Simulation summary

Compound; Space group; Case; Functional; Remark; Result
α-Al2O3; R-3c; C on O's site next to C on O's site, in its lowest form at each charge; HSE06; "the supercell may bias an open shell's anisotropy; it may have changed its form; not checked against measurements"; Fermi level above EV at which the stable charge state changes between +1 and 0, with +2% biaxial strain in the (001) plane 3.932 eV
monoclinic HfO2; P21/c; F on O's site next to La on Hf's site, in its lowest form at each charge; HSE06; "its two charges lie on unlike sites or axes; a charge isn't stable at this strain; not checked against measurements"; Fermi level above EV at which the stable charge state changes between 0 and -2, with +2% biaxial strain in the (001) plane 5.631 eV